Q: What does B3LYP-D4/C-PCM with no outer waters give for [Ti(C2H8O7P2)(OH)2(H2O)2]²⁺ dissolved in water (octahedral, singlet, ligand bound by 2 phosphoryl O, protonated at alcohol O and phosphoryl O ×4; ligand, in any protonation state: 1-hydroxyethane-1,1-diphosphonate)?
A: The O-H bond length of the most positive H is 0.977 Å, the zero-point energy is 541.6 kJ/mol and the coordination number of Ti is 6.

Q: What does harmonic transition-state theory on optB88-vdW//rev-vdW-DF2 give for the reaction Si3H8* → SiH3SiHSiH3* + H* on Ru/Si-terminated CsCl-type RuSi(110) with 3.1 PF3 per nm² preadsorbed (0.97 nm² surface supercell) (remark: the same calculation in rev-vdW-DF2 missed its lab check on clean surfaces' barriers; an adsorbate has partly split; an adsorbed state may be short-lived)?
A: The log10 of the backward rate constant in s⁻¹ (300 °C, per site at unit coverages) is 5.7.

Q: What does dielectric-dependent r2SCAN hybrid on r2SCAN geometries give for Fe on Ga's site at the Ga core of the 30° Shockley partial in GaSb (space group F-43m) (Burgers vector 1/6⟨112⟩, line along ⟨110⟩, glide plane (111), core structure: glide set, with its core atoms paired along the line, one defect per 17.3 Å of line) (remark: the same calculation in r2SCAN missed its lab check in Si; includes the potential of a charged line, which depends on the cell; an electronic state is unsure)?
A: The binding energy to the dislocation (positive if they attract, charge -1) is 0.15 eV.

Q: What does rev-vdW-DF2//r2SCAN+rVV10 give for the ligand transfer F* + CH3COOH → CH3COO* + HF, which hands CH3COO to a top Li atom (originally bonded to 5 F) on (100) LiF (surface unit cell of 1.18 nm²) (remark: not checked against measurements; the ligand ends on another atom)?
A: The reaction energy (from the separated reactants to the separated products) is 0.62 eV.

Q: What does ωB97M-V/SMD//B3LYP-D4 give for cleavage of Si–P in SiF3–PH2 by OH⁻ (aq.), phosphorus-doped Si cluster model (with 3 extra explicit water molecules and 1 M etchant, via an associative route) (remark: this method missed its lab check; in ωB97M-V/SMD it lies below a neighboring minimum, so is no barrier from that side)?
A: The Gibbs energy of the third transition state relative to the separated reactants (H transfer, 25 °C) is -37.7 kJ/mol.

Task: estimate the r2SCAN+rVV10 result for rutile-phase TiO2 containing 2 Y in place of Ti and 1 vacant O site per 8 formula units (most stable structure found, monoclinic Cm, (110) film epitaxially constrained to IrO2, axes referred to ideal rutile with a ≤ b) (remark: not checked against measurements; the rutile cell may be better seen as another phase, as it has trigonal-prismatic sites; the rutile cell is partly reconstructed; for one orientation of the dopants; the film keeps a shear from its dopants' order).
Answer: lattice constant a 4.529 Å, lattice constant b 4.820 Å and lattice constant c 3.167 Å

Task: estimate the ωB97M-V/SMD//B3LYP-D4 result for the aqueous cleavage of the Ti-O bond of Ti(OH)3-OTi(OH)3 (a cluster model of TiO2) by Cl⁻ (3 further explicit waters, etchant at 1 mol/L, a path on which the metal first binds the new group) (remark: this method missed its lab check; the metal has fewer neighbors than in many solids, so may react far more easily than its film; the metal may hold too few waters; ωB97M-V's barriers on metals are below measured ones; forms with a further bridge, which can be much lower, were left out).
Answer: Gibbs energy barrier at 25 °C (largest rise from the reactants or any minimum reached first) 48.3 kJ/mol and log10 of the Eyring rate per bond in s⁻¹ (25 °C, 1 mol/L of etchant) 4.3

Task: estimate the transition-state theory on RPBE//r2SCAN+rVV10 result for the etch step (*Ge)2(*GeH)Ge(CH3) + H2O(g) → (*Ge)2Ge(CH3)(OH) + *GeH2 (H2O breaking the Ge-Ge dimer bond) on (100) germanium with a 2×1 dimer reconstruction and every dimer atom singly H-terminated (1.28 nm² supercell) (remark: r2SCAN+rVV10 missed its lab check on barriers).
Answer: log10 of the rate of crossing the barrier in s⁻¹ (from the gas at 1 Torr, per free site, 25 °C) -24.4, log10 of the rate of crossing the barrier in s⁻¹ (from the gas at 1 Torr, per free site, 250 °C) -12.8 and log10 of the rate of crossing the barrier in s⁻¹ (from the gas at 1 Torr, per free site, 600 °C) -6.6

Q: What does r2SCAN+rVV10 give for the reaction Al(CH3)2* + H* → AlCH3* + CH4(g) (elimination from an adsorbed fragment; the group's CH3 leaves with the other site's H) at two bonded surface atoms (Al-H and N-Al(CH3)2) on otherwise pristine AlN(10-10) surface (1.23 nm² surface cell) (remark: the surface rearranged as it relaxed)?
A: The change in the cell's outward dipole (after the step, with any gaseous product gone, from the surface before the step) is 0.08 e Å.

Q: What does ωB97X-D3(BJ) give for the product complex of the gas-phase ligand exchange PtH2(MeCp)(CH3) + AlH3 → PtH3(MeCp) + AlH2(CH3) (singlet)?
A: The Al-C distance (bond that the reaction forms) is 1.96 Å and the Al-C Mayer bond order (bond that the reaction forms) is 1.07.

Task: estimate the RPBE//rev-vdW-DF2 result for the reaction Hf(NH2)CpCl* → Hf(NH2)(Cp)* + Cl* on Hf/N-terminated HfN(100).
Answer: activation barrier from the adsorbed reactant 0.49 eV

Task: estimate the r²SCAN result for an O atom (bonded to 1 In and 2 Ga; 3.17 Å from the defect) at an O vacancy holding two H (charge 0; as two H on metals; the missing O was bonded to 1 In and 2 Ga; nearest metals Ga at 2.0 Å, In at 2.0 Å, Ga at 2.4 Å, Ga at 3.0 Å and Ga at 3.2 Å) in amorphous In-Ga oxide (In:Ga = 1:5) (remark: such values missed their lab check; a learned potential made the glass).
Answer: quadrupole coupling C_Q of ¹⁷O 3.05 MHz and field-gradient asymmetry η 0.22